* YSc3Te8 in C2: DFT-PBEsol formation energy per atom -1.1 eV atom⁻¹
* ScNbSi in P4/nmm: DFT-PBEsol formation energy per atom -0.7 eV atom⁻¹
* ordered InSe0.5S0.5, freestanding sheet: vdW-DF-C09 formation energy per atom -0.5 eV atom⁻¹
* RbKOsO2F4 in Cm: SevenNet-0 (machine-learned potential) formation energy per atom -2.0 eV atom⁻¹
* ZrRuRhGa in F-43m: DFT-r2SCAN formation energy per atom -0.8 eV atom⁻¹
* Co2Pt3NiCuAu in P-1: DFT-r2SCAN (remark: doubtful: it includes the strain energy of another functional's geometry) formation energy per atom 0.0 eV atom⁻¹
* TiNb5 in Cmmm: DFT-HSE06 (remark: doubtful: it includes the strain energy of another functional's geometry) formation energy per atom 0.0 eV atom⁻¹
* CaNiRuGe2 in I-4m2: DFT-r2SCAN formation energy per atom -0.6 eV atom⁻¹
* KNaPdSe2 in Cmc21: PET-OMAD-S (machine-learned potential) formation energy per atom -0.8 eV atom⁻¹
* VRu3 in Pm-3m: rMS-RPBEl (remark: doubtful: it includes the strain energy of another functional's geometry) formation energy per atom -0.1 eV atom⁻¹
* Rb2KV3Cl18 in Imm2: DFT-PBEsol formation energy per atom -1.3 eV atom⁻¹
* YTaN2O in Pmc21: optB86b-vdW (remark: doubtful: it includes the strain energy of another functional's geometry) formation energy per atom -2.2 eV atom⁻¹
* HfTaAu in P4/nmm: optB88-vdW (remark: doubtful: it includes the strain energy of another functional's geometry) formation energy per atom -0.4 eV atom⁻¹
* ordered Mg0.8Zn0.2Se in I-4m2: mBEEF (remark: doubtful: it includes the strain energy of another functional's geometry) formation energy per atom -1.3 eV atom⁻¹
* ordered WGe0.8Si1.2 in I4mm: DFT-HSE06 formation energy per atom -0.2 eV atom⁻¹
* Ru4Cu3O12 in Im-3: DFT-HSE06 formation energy per atom -0.7 eV atom⁻¹
* ordered SnSe1.5Te0.5 in Pm: rVV10 (remark: doubtful: it relaxed to a cell whose proportions differ from the given one's by over 8%) formation energy per atom -0.2 eV atom⁻¹
* Sr3LiAu2Sn3 in R32: DFT-HSE06 formation energy per atom -0.7 eV atom⁻¹
* WRuB4 in P-6m2: TM (remark: doubtful: it includes the strain energy of another functional's geometry) formation energy per atom -0.3 eV atom⁻¹
* InGa3Al2N6 in C2: DFT (LDA) (remark: doubtful: it includes the strain energy of another functional's geometry) formation energy per atom -1.0 eV atom⁻¹
* Nb4CoAs in P4/mcc: DFT-HSE06 (remark: doubtful: it includes the strain energy of another functional's geometry) formation energy per atom -0.3 eV atom⁻¹
* Hf2TaSe6 in R-3: PET-OMAD-S (machine-learned potential) (remark: doubtful: it includes the strain energy of another functional's geometry) formation energy per atom -1.1 eV atom⁻¹
* MgNi6As3P in P-6m2: MACE-MPA-0 (machine-learned potential) formation energy per atom -0.4 eV atom⁻¹
* Ba5Se2S2Te in Cm: DFT-r2SCAN formation energy per atom -2.3 eV atom⁻¹